According to r²SCAN-D4//PBE0-D3(BJ), the gas-phase reaction BH2OC(CF3)(CHC(CF3)(O)) → BOC(CF3)(CHC(CF3)(O)) + H2 (remark: not checked against measurements) has a molar reaction enthalpy at 298 K of 189.5 kJ/mol. According to r²SCAN-D4//ωB97X-D3(BJ), the gas-phase protolysis WH2Cp2 + HI → WH2CpI + CpH (remark: the same calculation in ωB97M-V missed its lab check on transition metals' reaction enthalpies) has a ΔH of reaction at 298 K of 121.1 kJ/mol. According to PW6B95-D3(BJ)//ωB97X-D3(BJ), the gas-phase protolysis Cu(iPr-amd) + HCl → CuCl + HiPr-amd (HiPr-amd: N,N'-diisopropylacetamidine, iPr-amd: N,N'-diisopropylacetamidinate) (remark: the same calculation in ωB97M-V missed its lab check on transition metals' reaction enthalpies) has a ΔH of reaction at 298 K of -69.4 kJ/mol. At the PBE0-D3(BJ) level, the gas-phase reaction Al(C2H5)2Cl → Al(C2H5)2 + Cl (remark: not checked against measurements) shows a molar reaction enthalpy at 298 K of 499.8 kJ/mol and a reaction entropy change, ΔSr, at 298 K and 1 bar of 131 J/(mol K). According to ωB97M-V//ωB97X-D3(BJ), the abstraction reaction ZrF₄ + SiH₃ → ZrF₃ + SiH₃F in the gas phase (remark: this method missed its lab check on transition metals' reaction enthalpies) has a ΔH of reaction at 298 K of 17.9 kJ/mol, a ΔGr at 1 bar and 100 °C of 13.6 kJ/mol, a ΔGr at 1 bar and 200 °C of 13.0 kJ/mol, a ΔGr at 1 bar and 300 °C of 12.7 kJ/mol and a ΔGr at 1 bar and 400 °C of 12.6 kJ/mol. According to r²SCAN-D4//PBE0-D3(BJ), the gas-phase reaction Al(iPr)3 → AlH(iPr)2 + propene (remark: not checked against measurements) has an enthalpy change of the reaction at 298 K of 103.0 kJ/mol. At the CCSD(T)//PBE0-D3(BJ) level, the gas-phase reaction Rh(acac)(chd) + NH3 → Rh(NH2)(chd) + Hacac (acac: acetylacetonato, chd: 1,3-cyclohexadiene) (remark: not checked against measurements) shows an enthalpy change of the reaction at 298 K of 137.1 kJ/mol. According to PBE0-D3(BJ), the gas-phase reaction Ir(acac)(cod) → Ir(cod) + acac (acac: acetylacetonate, cod: 1,5-cyclooctadiene) (remark: not checked against measurements) has a molar reaction enthalpy at 298 K of 482.2 kJ/mol and a reaction entropy change, ΔSr, at 298 K and 1 bar of 229 J/(mol K).